Simulation summary

DFT-LDA run on BiSbSeTe2, sheet, two layers, turned 180°, Te over Bi (remark: doubtful) finished: ionisation energy = 5.70 eV
PBE0@PBE run on ordered In0.5Ga0.5Se, 2D form finished: calculated energy band gap = 3.05 eV
r2SCAN meta-GGA run on ordered W0.5Mo0.5PSb0.5As0.5 (Pm), 2/2 SL finished: density of states N(E) averaged over approximately E_F ± 0.4 eV = 0.328 states/eV per atom
GGA-PBE run on LiB (P63/mmc) (remark: doubtful: it includes the strain energy of another functional's geometry) finished: formation energy per atom = -0.15 eV atom⁻¹
PBE+D3(BJ) run on MoSSe, sheet (remark: doubtful) finished: ionisation energy = 5.24 eV
PBE+D3(BJ) run on ordered Al0.5In0.5BSb2 (P-4m2), 1/1 SL finished: density of states N(E) averaged over approximately E_F ± 0.4 eV = 0.126 states/eV per atom, Hill-averaged shear modulus G_H = 34.58 GPa, E_VRH = 88.51 GPa, C11 = 109.5 GPa, C12 = 38.33 GPa, C13 = 47.62 GPa
GGA-PBE run on MgScAu6 (P-6m2), 1 + 1 superlattice finished: calculated energy band gap = 0.00 eV
SCAN run on Co2NiPtCu4 (P4mm), 1/1 SL (remark: doubtful: it includes the strain energy of another functional's geometry) finished: formation energy per atom = 0.00 eV atom⁻¹
GGA-PBEsol run on ordered Hf0.5Zr0.5VRe (Imm2), 1/1 SL finished: mean interatomic distance between zirconium and its 16 nearest neighbouring atoms = 3.070 Å
DFT-LDA run on SnSe2, 2D form, bilayer, parallel stacking, Se over Sn finished: conduction band minimum below the vacuum level = 5.76 eV
PBE+D3(BJ) run on K2TlInO2Se2 (Pmm2), 2/2 SL finished: formation energy per atom = -0.91 eV atom⁻¹
GGA-PBE run on HfGe (P63/mmc) finished: formation energy per atom = -0.48 eV atom⁻¹
rev-vdW-DF2 run on PbBr2, 2D form finished: cell length a = 4.396 Å, mean NN distance = 3.057 Å, vertical distance between the top and bottom atoms = 3.409 Å
DFT-LDA run on Ti4CN (I-4m2) finished: density of states N(E) averaged over approximately E_F ± 0.4 eV = 0.595 states/eV per atom
PBE+D3(BJ) run on CdI2, 2D form, two stacked monolayers, same orientation, iodine above deeper-lying iodine finished: ionisation energy = 6.25 eV
r2SCAN meta-GGA run on TiW2VC2 (Pm) finished: mean interatomic distance between tungsten and its 3 nearest neighbouring atoms = 2.092 Å
GGA-PBEsol run on cubic SrTiO3 finished: theoretical density = 5.152 g/cm^3, mean NN distance = 2.109 Å, cell length a = 3.896 Å, mean interatomic distance between strontium and its 12 nearest neighbouring atoms = 2.755 Å; vs experimental value: density = 5.13 g/cm³ (synthetic), a = 3.9 Å (single crystal, blue crystal, Ti3+ rich)
PET-MAD-S 1.6 (machine-learned potential) run on Al2NP (P3m1) finished: C44 = 61.25 GPa, Γ-point frequency of the computational cell's topmost phonon branch = 667.4 cm-1, Poisson's ratio ν_H in the Hill approximation = 0.268, Vickers hardness H_V from an empirical formula = 10.21 GPa, isotropic aggregate V_P = 8.793 km/s, transverse sound velocity v_t of the polycrystalline aggregate = 4.951 km/s
DFT-LDA run on Pb3CdTe2Se2 (P21/m), 2 + 2 superlattice finished: formation energy per atom = -0.40 eV atom⁻¹
rev-vdW-DF2 run on ReMoSSeTe2 (P3m1), 1/1 SL finished: density of states N(E) averaged over approximately E_F ± 0.4 eV = 0.467 states/eV per atom
r2SCAN meta-GGA run on MoGeSi (Cmmm) finished: theoretical density = 7.658 g/cm^3, mean NN distance = 2.619 Å, cell length a = 4.618 Å, b-axis length = 8.006 Å, length of lattice vector c = 4.614 Å, mean interatomic distance between molybdenum and its 10 nearest neighbouring atoms = 2.661 Å
DFT-LDA run on GeSb2Te4, 2D form, bilayer, parallel stacking, Te over Sb (remark: doubtful) finished: workfunction = 4.40 eV
GGA-PBE run on RhPt (P4/mmm), 3/3 SL finished: theoretical density = 16.68 g/cm^3, mean NN distance = 2.722 Å, cell length a = 2.747 Å, length of lattice vector c = 11.79 Å, mean interatomic distance between platinum and its 12 nearest neighbouring atoms = 2.788 Å, mean interatomic distance between rhodium and its 12 nearest neighbouring atoms = 2.728 Å
GGA-PBEsol run on HgZnSiSe2S2 (P-4), 2/2 SL finished: mean atomic volume = 22.8 A^3/atom
HSE06 hybrid DFT run on MoSeTe, 2D form (remark: doubtful) finished: conduction band minimum below the vacuum level = 4.07 eV
rigid-ion Morse (force field) run on SnGeSi2O8 (Pm), 1 + 1 superlattice finished: mean atomic volume = 9.5 A^3/atom
GGA-PBE run on rocksalt MgTe finished: calculated energy band gap = 0.42 eV; vs experimental value: MgTe (zincblende, F-43m): band gap = 3.4 eV (direct, low temperature)
GGA-PBEsol run on AgGaSTe (P3m1) finished: formation energy per atom = -0.17 eV atom⁻¹
HSEsol run on GaS, 2D form, 2L, θ = 180°, S atop S finished: ionisation energy = 6.65 eV
PET-OMat-S (machine-learned potential) run on ordered In0.5Ga0.25Al0.25Sb0.5As0.5 (Pm), 1/1 SL finished: mean atomic volume = 29.9 A^3/atom
rev-vdW-DF2 run on TiReS2Se2 (P3m1) finished: mean atomic volume = 19.6 A^3/atom
PBE+D3(BJ) run on In2AlGaSb4 (R3m), 1 + 1 superlattice (remark: doubtful) finished: C44 = 20.85 GPa, Poisson's ratio ν_H in the Hill approximation = 0.293, Vickers hardness H_V from an empirical formula = 3.343 GPa, isotropic aggregate V_P = 3.796 km/s, transverse sound velocity v_t of the polycrystalline aggregate = 2.055 km/s, Debye temperature derived from elastic moduli = 214.6 K